First-principles data

KSmCu2As2 [P-3m1] was studied in r2SCAN meta-GGA, where its V/N equals 22.2 Å3/atom. Within HSE06 hybrid DFT, Li2TeCl6 [P-31m] is found to have a calculated E$_{g}$ (direct) of 3.43 eV. LuCuTe2 [P21/m] was studied in r2SCAN+rVV10, where its electron DOS mass equals 1.79 m_0, its minimum directional electron effective mass equals 0.27 m_0, its heaviest principal electron mass equals 4.80 m_0, its vertical energy gap from the conduction band edge to the next band up equals 0.00 eV, its m*$_{DOS}$,h equals 0.50 m_0 and its effective hole mass m$_{h}$* along the direction of smallest mass equals 0.25 m_0. Within AMSET (r2SCAN's bands fitted to HSE06's, with spin-orbit coupling), Be$_{2}$CuBS$_{4}$ [I$\bar{4}$, #82] (temperature: 600, bands: hse06, carriers: holes, doping: 19) is found to have a S (AMSET, p = 10¹⁹ cm⁻³, T = 600 K) of 437 uV/K. Within r2SCAN meta-GGA, Nb$_{4}$NiP (niobium nickel phosphide) [P4/mcc, #124] is found to have a magnetic moment per atom of 0.00 Bohr magnetons per atom. RbBiTe$_{2}$ (rubidium bismuth telluride) [R$\bar{3}$m, #166] (temperature: 300) was studied in Boltzmann equation in PET-MAD, on a structure that the potential relaxed and DFT didn't, where its average κ$_{L}$ at 300 K (MLIP, BTE) equals 1.26 W/mK, its largest eigenvalue of the κ$_{l}$ tensor at 300 K (MLIP + BTE) equals 1.32 W/mK, its min. principal κ$_{L}$ (300 K, BTE, MLIP) equals 1.15 W/mK, its max-to-min anisotropy ratio of the phonon thermal conductivity at 300 K from BTE calculations with a machine-learned force field equals 1.15, its MLIP-BTE average κ$_{lat}$ at 300 K with no isotope scattering equals 1.27 W/mK and its phonon ⟨Γ/ω⟩ at 300 K (MLIP, BTE) equals 4.7 %. Within r2SCANh, ordered Sn$_{0.5}$Ge$_{0.5}$P$_{2}$ [Pnma, #62] is found to have a calculated E$_{g}$ (direct) of 1.67 eV and a density of 3.60 g/cm3. Li$_{5}$Sb$_{4}$ (lithium antimonide) [Immm, #71] was studied in r2SCAN+rVV10, where its magnetic moment per atom equals 0.00 Bohr magnetons per atom.